## GaAlP2 (gallium aluminum phosphide) [R3m], point defect Ga_Al, in the growth regime where the defect forms most readily
r2SCAN with HSE06 band edges results
defect formation energy at the valence band maximum (q = 0): -0.01 eV